Relaxed structures from a DFT study of Tl on Si's site at the 30° Shockley partial in Si (Fd-3m)

They can include metastable forms and reference structures, such as a clean host or a free molecule. Learned potentials proposed many of the starting structures, and made any amorphous part.

The defect in the perfect supercell (Si575Tl, charge -1), relaxed in r2SCAN:
576
Lattice="20.0042 -18.8602 0 20.0042 18.8602 0 0 0 15.3993" pbc="T T T"
Si 20.004 -16.506 0
Si 22.226 -15.721 0.001
Si 15.559 -13.359 0.001
Si 22.225 -13.363 0.001
Si 17.782 -12.574 0
Si 24.447 -12.578 0.001
Si 11.113 -10.217 -0.001
Si 17.782 -10.217 0
Si 24.448 -10.22 0.001
Si 13.336 -9.432 0
Si 20.004 -9.433 0
Si 26.668 -9.433 -0.001
Si 13.336 -7.074 -0.001
Si 20.002 -7.076 0
Si 26.638 -7.072 0.023
Si 8.892 -6.288 -0.001
Si 15.558 -6.289 0
Si 22.222 -6.29 0
Si 28.849 -6.299 0.009
Si 8.891 -3.931 0
Si 15.559 -3.932 0
Si 22.228 -3.932 0
Si 4.444 -3.146 0
Si 11.114 -3.145 -0.001
Si 17.782 -3.148 0
Si 24.451 -3.147 0
Si 31.112 -3.098 0.009
Si 4.445 -0.789 0
Si 11.114 -0.788 -0.001
Si 17.783 -0.791 -0.001
Si 24.451 -0.789 0
Si 31.103 -0.756 0.023
Si 37.786 -0.789 -0.001
Si 6.668 -0.003 0
Si 13.337 -0.002 -0.001
Si 20.005 -0.004 0
Si 26.674 -0.002 0
Si 33.339 0.003 -0.001
Si 6.668 2.354 0
Si 13.337 2.356 -0.001
Si 20.005 2.354 0
Si 26.672 2.356 0
Si 33.341 2.359 0.002
Si 8.891 3.141 0.001
Si 15.561 3.139 -0.001
Si 22.227 3.141 0
Si 28.893 3.147 0
Si 35.563 3.146 0.001
Si 8.891 5.498 -0.001
Si 15.559 5.495 -0.001
Si 22.227 5.498 0
Si 28.893 5.503 -0.001
Si 11.114 6.292 0
Si 17.782 6.284 0
Si 24.449 6.285 0
Si 31.117 6.286 0
Si 17.781 8.642 0
Si 24.45 8.643 0
Si 13.358 9.4 0.034
Si 20.004 9.428 0
Si 26.672 9.43 0
Si 20.007 11.786 -0.001
Si 26.674 11.787 -0.001
Si 15.591 12.56 0.033
Si 22.228 12.57 -0.001
Si 22.226 14.928 -0.001
Si 17.773 15.711 0
Si 20.003 18.856 0.001
Si 13.42 11.725 0.135
Si 18.891 -15.72 1.925
Si 18.892 -13.363 1.925
Si 25.562 -13.361 1.925
Si 14.447 -12.573 1.925
Si 21.113 -12.577 1.926
Si 14.447 -10.217 1.925
Si 21.113 -10.22 1.926
Si 27.784 -10.216 1.923
Si 10.002 -9.431 1.924
Si 16.669 -9.432 1.925
Si 23.334 -9.434 1.926
Si 10.003 -7.074 1.923
Si 16.668 -7.075 1.925
Si 23.318 -7.076 1.934
Si 30.011 -7.074 1.915
Si 12.225 -6.288 1.924
Si 18.891 -6.291 1.925
Si 25.532 -6.29 1.938
Si 5.557 -3.93 1.924
Si 12.225 -3.931 1.924
Si 18.894 -3.934 1.924
Si 25.561 -3.931 1.926
Si 32.229 -3.936 1.915
Si 7.779 -3.145 1.925
Si 14.448 -3.146 1.924
Si 21.116 -3.147 1.925
Si 27.788 -3.148 1.919
Si 34.451 -3.147 1.923
Si 1.113 -0.788 1.925
Si 7.78 -0.789 1.925
Si 14.448 -0.789 1.924
Si 21.117 -0.79 1.924
Si 27.783 -0.787 1.926
Si 34.45 -0.789 1.923
Si 3.335 -0.002 1.925
Si 10.002 -0.003 1.925
Si 16.672 -0.005 1.924
Si 23.339 -0.003 1.924
Si 29.997 0.027 1.939
Si 36.673 -0.003 1.924
Si 3.335 2.355 1.925
Si 10.003 2.353 1.925
Si 16.672 2.351 1.924
Si 23.339 2.354 1.924
Si 29.999 2.376 1.934
Si 36.673 2.355 1.925
Si 5.557 3.142 1.925
Si 12.225 3.14 1.925
Si 18.894 3.14 1.924
Si 25.561 3.142 1.925
Si 32.228 3.146 1.926
Si 12.226 5.497 1.924
Si 18.893 5.497 1.924
Si 25.561 5.499 1.924
Si 32.229 5.502 1.926
Si 7.78 6.286 1.924
Si 14.459 6.256 1.941
Si 21.116 6.284 1.924
Si 27.783 6.288 1.925
Si 14.459 8.603 1.94
Si 21.116 8.642 1.924
Si 27.783 8.645 1.924
Si 10.004 9.429 1.923
Si 16.673 9.425 1.929
Si 23.339 9.428 1.925
Si 16.709 11.787 1.94
Si 23.341 11.786 1.924
Si 18.921 12.569 1.94
Si 25.562 12.573 1.924
Si 18.894 14.928 1.924
Si 21.116 15.715 1.925
Si 32.244 -6.299 1.955
Si 20.004 -16.506 3.85
Si 22.227 -15.719 3.85
Si 15.557 -13.362 3.85
Si 22.227 -13.362 3.85
Si 24.45 -12.575 3.85
Si 11.113 -10.216 3.85
Si 24.45 -10.217 3.85
Si 13.335 -9.431 3.85
Si 26.673 -9.431 3.849
Si 13.334 -7.074 3.849
Si 26.671 -7.073 3.849
Si 8.893 -6.288 3.848
Si 15.555 -6.289 3.849
Si 28.898 -6.292 3.843
Si 8.892 -3.931 3.849
Si 15.558 -3.932 3.849
Si 28.897 -3.933 3.847
Si 35.562 -3.933 3.849
Si 4.447 -3.144 3.85
Si 11.114 -3.146 3.85
Si 17.782 -3.15 3.848
Si 31.122 -3.147 3.843
Si 4.447 -0.787 3.85
Si 11.114 -0.789 3.85
Si 17.784 -0.794 3.847
Si 31.115 -0.787 3.849
Si 37.785 -0.79 3.849
Si 6.669 -0.001 3.85
Si 13.337 -0.004 3.85
Si 20.005 -0.004 3.849
Si 33.339 -0.003 3.849
Si 6.67 2.356 3.85
Si 13.337 2.353 3.85
Si 20.005 2.353 3.849
Si 33.338 2.355 3.85
Si 8.892 3.142 3.85
Si 22.227 3.14 3.849
Si 35.561 3.14 3.85
Si 8.893 5.5 3.849
Si 22.228 5.498 3.848
Si 11.116 6.286 3.85
Si 24.45 6.285 3.849
Si 11.116 8.644 3.849
Si 24.451 8.642 3.849
Si 13.341 9.425 3.849
Si 26.672 9.432 3.848
Si 26.676 11.788 3.847
Si 15.563 12.568 3.85
Si 22.229 14.929 3.85
Si 17.781 15.713 3.85
Si 20.003 18.857 3.85
Si 17.78 -12.577 3.85
Si 17.779 -10.219 3.85
Si 20.001 -9.434 3.85
Si 19.994 -7.076 3.854
Si 22.213 -6.29 3.857
Si 22.226 -3.932 3.851
Si 24.45 -3.145 3.85
Si 24.448 -0.788 3.851
Si 26.672 -0.002 3.85
Si 26.671 2.356 3.851
Si 15.565 3.125 3.856
Si 28.89 3.154 3.856
Si 15.568 5.477 3.86
Si 28.891 5.508 3.853
Si 17.785 6.28 3.852
Si 31.116 6.288 3.85
Si 17.785 8.639 3.851
Si 20.009 9.426 3.852
Si 13.334 11.787 3.869
Si 20.026 11.784 3.859
Si 22.242 12.571 3.856
Si 18.892 -15.72 5.775
Si 18.892 -13.362 5.774
Si 25.563 -13.36 5.774
Si 14.446 -12.576 5.774
Si 21.115 -12.576 5.774
Si 14.446 -10.219 5.774
Si 21.115 -10.219 5.774
Si 27.785 -10.216 5.775
Si 10.002 -9.43 5.775
Si 16.667 -9.433 5.774
Si 23.337 -9.433 5.774
Si 10.002 -7.073 5.774
Si 16.662 -7.076 5.774
Si 23.336 -7.075 5.775
Si 30.006 -7.072 5.775
Si 12.224 -6.288 5.774
Si 18.881 -6.29 5.774
Si 25.561 -6.29 5.775
Si 32.232 -6.291 5.775
Si 5.559 -3.93 5.775
Si 12.225 -3.932 5.774
Si 18.892 -3.933 5.775
Si 25.563 -3.932 5.775
Si 32.226 -3.931 5.775
Si 7.781 -3.144 5.775
Si 14.447 -3.147 5.774
Si 21.114 -3.146 5.775
Si 27.788 -3.148 5.775
Si 34.451 -3.148 5.775
Si 1.112 -0.788 5.774
Si 7.781 -0.787 5.774
Si 14.448 -0.791 5.774
Si 21.114 -0.789 5.774
Si 27.784 -0.79 5.775
Si 34.45 -0.79 5.774
Si 3.334 -0.002 5.774
Si 10.004 -0.002 5.774
Si 16.675 -0.015 5.774
Si 23.337 -0.001 5.775
Si 30.007 -0.002 5.775
Si 36.673 -0.004 5.775
Si 16.678 2.337 5.775
Si 3.335 2.356 5.774
Si 10.004 2.356 5.774
Si 23.337 2.356 5.775
Si 30.004 2.357 5.775
Si 36.673 2.354 5.774
Si 5.558 3.142 5.774
Si 12.227 3.141 5.775
Si 18.896 3.136 5.775
Si 25.559 3.142 5.775
Si 32.227 3.142 5.775
Si 12.227 5.498 5.775
Si 18.898 5.494 5.775
Si 25.56 5.5 5.775
Si 32.227 5.499 5.774
Si 7.781 6.286 5.775
Si 14.452 6.278 5.775
Si 21.119 6.282 5.775
Si 27.779 6.295 5.774
Si 14.448 8.637 5.775
Si 21.121 8.639 5.775
Si 27.782 8.65 5.774
Si 10.005 9.429 5.775
Si 16.672 9.427 5.775
Si 23.343 9.428 5.775
Si 16.674 11.786 5.775
Si 23.356 11.785 5.775
Si 18.899 12.57 5.775
Si 25.573 12.573 5.775
Si 18.894 14.928 5.775
Si 21.116 15.714 5.775
Si 20.004 -16.506 7.699
Si 22.227 -15.719 7.699
Si 15.557 -13.362 7.699
Si 22.227 -13.362 7.699
Si 17.78 -12.577 7.699
Si 24.45 -12.575 7.7
Si 11.113 -10.216 7.699
Si 17.779 -10.219 7.699
Si 24.45 -10.217 7.699
Si 13.335 -9.431 7.699
Si 20.001 -9.434 7.699
Si 26.673 -9.431 7.7
Si 13.334 -7.074 7.7
Si 19.994 -7.076 7.695
Si 26.671 -7.073 7.701
Si 8.893 -6.288 7.701
Si 15.555 -6.289 7.701
Si 22.213 -6.29 7.693
Si 28.898 -6.292 7.706
Si 8.892 -3.931 7.7
Si 15.558 -3.932 7.7
Si 22.226 -3.932 7.698
Si 28.897 -3.933 7.703
Si 35.562 -3.933 7.7
Si 4.447 -3.144 7.699
Si 11.114 -3.146 7.7
Si 17.782 -3.15 7.701
Si 24.45 -3.145 7.699
Si 31.122 -3.147 7.707
Si 4.447 -0.787 7.699
Si 11.114 -0.789 7.699
Si 17.784 -0.794 7.702
Si 24.448 -0.788 7.698
Si 31.115 -0.787 7.701
Si 37.785 -0.79 7.7
Si 6.669 -0.001 7.699
Si 13.337 -0.004 7.7
Si 20.005 -0.004 7.7
Si 26.671 -0.003 7.699
Si 33.339 -0.003 7.7
Si 6.67 2.356 7.699
Si 13.337 2.353 7.699
Si 20.005 2.353 7.7
Si 26.671 2.356 7.699
Si 33.338 2.355 7.699
Si 8.892 3.142 7.699
Si 15.565 3.125 7.693
Si 22.227 3.14 7.701
Si 35.561 3.14 7.699
Si 28.89 3.154 7.693
Si 8.893 5.5 7.7
Si 15.568 5.477 7.689
Si 22.228 5.498 7.701
Si 28.891 5.508 7.696
Si 11.116 6.286 7.7
Si 17.785 6.28 7.697
Si 24.45 6.285 7.7
Si 31.116 6.288 7.699
Si 11.116 8.644 7.7
Si 17.785 8.639 7.698
Si 24.451 8.642 7.7
Si 13.341 9.425 7.7
Si 20.009 9.426 7.697
Si 26.672 9.432 7.701
Si 13.334 11.787 7.68
Si 20.026 11.784 7.69
Si 26.676 11.788 7.702
Si 15.563 12.568 7.7
Si 22.242 12.571 7.694
Si 22.229 14.929 7.699
Si 17.781 15.713 7.7
Si 20.003 18.857 7.699
Si 18.891 -15.72 9.624
Si 18.892 -13.363 9.624
Si 25.562 -13.361 9.624
Si 14.447 -12.573 9.624
Si 21.113 -12.577 9.623
Si 14.447 -10.217 9.624
Si 21.113 -10.22 9.623
Si 27.784 -10.216 9.626
Si 10.002 -9.431 9.625
Si 16.669 -9.432 9.624
Si 23.334 -9.434 9.623
Si 10.003 -7.074 9.626
Si 16.668 -7.075 9.624
Si 23.318 -7.076 9.615
Si 30.011 -7.074 9.634
Si 12.225 -6.288 9.626
Si 18.891 -6.291 9.624
Si 25.532 -6.29 9.611
Si 32.244 -6.3 9.594
Si 5.557 -3.93 9.625
Si 12.225 -3.931 9.625
Si 18.894 -3.934 9.625
Si 25.561 -3.931 9.623
Si 32.229 -3.936 9.634
Si 7.779 -3.145 9.624
Si 14.448 -3.146 9.625
Si 21.116 -3.147 9.624
Si 27.788 -3.148 9.63
Si 34.451 -3.147 9.626
Si 1.113 -0.788 9.624
Si 7.78 -0.789 9.624
Si 14.448 -0.789 9.625
Si 21.117 -0.79 9.625
Si 27.783 -0.787 9.623
Si 34.45 -0.789 9.626
Si 3.335 -0.002 9.624
Si 10.002 -0.003 9.624
Si 16.672 -0.005 9.625
Si 23.339 -0.003 9.625
Si 29.997 0.027 9.611
Si 36.673 -0.003 9.625
Si 3.335 2.355 9.624
Si 10.003 2.353 9.624
Si 16.672 2.351 9.625
Si 23.339 2.354 9.625
Si 29.999 2.376 9.615
Si 36.673 2.355 9.624
Si 5.557 3.142 9.624
Si 12.225 3.14 9.624
Si 18.894 3.14 9.625
Si 25.561 3.142 9.624
Si 32.228 3.146 9.623
Si 12.226 5.497 9.625
Si 18.893 5.497 9.625
Si 25.561 5.499 9.625
Si 32.229 5.502 9.623
Si 7.78 6.286 9.625
Si 14.459 6.256 9.608
Si 21.116 6.284 9.625
Si 27.783 6.288 9.624
Si 14.459 8.603 9.609
Si 21.116 8.642 9.625
Si 27.783 8.645 9.625
Si 10.004 9.429 9.626
Si 16.673 9.425 9.621
Si 23.339 9.428 9.624
Si 16.709 11.787 9.609
Si 23.341 11.786 9.625
Si 18.921 12.569 9.609
Si 25.562 12.573 9.625
Si 18.894 14.928 9.625
Si 21.116 15.715 9.624
Si 13.42 11.725 11.415
Si 20.004 -16.506 11.549
Si 22.226 -15.721 11.549
Si 15.559 -13.359 11.548
Si 22.225 -13.363 11.548
Si 17.782 -12.574 11.549
Si 24.447 -12.578 11.549
Si 11.113 -10.217 11.549
Si 17.782 -10.217 11.549
Si 24.448 -10.22 11.548
Si 13.336 -9.432 11.549
Si 20.004 -9.433 11.549
Si 13.336 -7.074 11.55
Si 20.002 -7.076 11.549
Si 26.638 -7.072 11.527
Si 8.892 -6.288 11.55
Si 15.558 -6.289 11.549
Si 22.222 -6.29 11.549
Si 28.849 -6.299 11.54
Si 8.891 -3.931 11.549
Si 15.559 -3.932 11.549
Si 22.228 -3.932 11.549
Si 4.444 -3.146 11.549
Si 11.114 -3.145 11.549
Si 17.782 -3.148 11.549
Si 24.451 -3.147 11.549
Si 31.112 -3.098 11.54
Si 4.445 -0.789 11.549
Si 11.114 -0.788 11.549
Si 17.783 -0.791 11.549
Si 24.451 -0.789 11.549
Si 31.103 -0.756 11.526
Si 37.786 -0.789 11.55
Si 6.668 -0.003 11.549
Si 13.337 -0.002 11.55
Si 20.005 -0.004 11.549
Si 26.674 -0.002 11.549
Si 6.668 2.354 11.549
Si 13.337 2.356 11.55
Si 20.005 2.354 11.55
Si 26.672 2.356 11.549
Si 33.341 2.359 11.547
Si 8.891 3.141 11.548
Si 22.227 3.141 11.549
Si 28.893 3.147 11.549
Si 35.563 3.146 11.549
Si 8.891 5.498 11.55
Si 15.559 5.495 11.55
Si 22.227 5.498 11.55
Si 28.893 5.503 11.55
Si 11.114 6.292 11.549
Si 17.782 6.284 11.549
Si 24.449 6.285 11.549
Si 31.117 6.286 11.549
Si 17.781 8.642 11.549
Si 24.45 8.643 11.549
Si 13.358 9.4 11.515
Si 20.004 9.428 11.549
Si 26.672 9.43 11.549
Si 20.007 11.786 11.55
Si 26.674 11.787 11.55
Si 15.591 12.56 11.516
Si 22.226 14.928 11.55
Si 17.773 15.711 11.549
Si 20.003 18.856 11.548
Si 26.668 -9.433 11.55
Si 28.902 -3.936 11.554
Si 35.555 -3.937 11.553
Si 33.339 0.003 11.55
Si 15.561 3.139 11.55
Si 11.116 8.651 11.553
Si 22.228 12.57 11.55
Si 18.901 -15.708 13.474
Si 18.898 -13.354 13.474
Si 25.547 -13.38 13.474
Si 14.447 -12.575 13.474
Si 21.119 -12.572 13.474
Si 27.764 -10.255 13.474
Si 14.447 -10.218 13.474
Si 21.118 -10.216 13.474
Si 29.966 -9.458 13.474
Si 10.002 -9.431 13.474
Si 16.67 -9.432 13.474
Si 23.34 -9.431 13.474
Si 10.003 -7.074 13.474
Si 16.669 -7.075 13.474
Si 23.335 -7.073 13.474
Si 29.84 -7.133 13.474
Si 12.225 -6.288 13.474
Si 18.89 -6.29 13.474
Si 25.557 -6.29 13.474
Tl 32.227 -6.29 13.475
Si 5.557 -3.93 13.474
Si 12.225 -3.931 13.474
Si 18.894 -3.933 13.474
Si 25.562 -3.932 13.474
Si 32.228 -3.759 13.474
Si 7.779 -3.145 13.474
Si 14.448 -3.146 13.474
Si 21.116 -3.147 13.474
Si 27.786 -3.146 13.474
Si 34.462 -3.1 13.474
Si 1.107 -0.793 13.474
Si 7.78 -0.787 13.474
Si 14.448 -0.789 13.474
Si 21.117 -0.789 13.474
Si 27.786 -0.788 13.474
Si 34.478 -0.757 13.474
Si 3.329 -0.008 13.474
Si 10.002 -0.001 13.474
Si 16.672 -0.005 13.474
Si 23.34 -0.003 13.474
Si 30.007 0.004 13.474
Si 36.691 0.024 13.474
Si 3.327 2.347 13.474
Si 10.003 2.356 13.474
Si 16.672 2.351 13.474
Si 23.339 2.355 13.474
Si 30.004 2.359 13.474
Si 36.685 2.374 13.474
Si 5.548 3.128 13.474
Si 12.225 3.144 13.474
Si 18.893 3.14 13.474
Si 25.561 3.142 13.474
Si 32.229 3.142 13.474
Si 12.225 5.503 13.474
Si 18.892 5.498 13.474
Si 25.561 5.499 13.474
Si 32.229 5.499 13.474
Si 7.759 6.259 13.474
Si 14.448 6.29 13.474
Si 21.115 6.285 13.474
Si 27.782 6.289 13.474
Si 14.444 8.649 13.474
Si 21.115 8.642 13.474
Si 27.783 8.645 13.474
Si 16.669 9.428 13.474
Si 23.338 9.428 13.474
Si 16.662 11.785 13.474
Si 23.341 11.786 13.474
Si 18.886 12.567 13.474
Si 25.563 12.573 13.474
Si 18.887 14.925 13.474
Si 21.11 15.711 13.474
Si 28.902 -3.936 15.395
Si 35.555 -3.937 15.395
Si 11.116 8.651 15.395
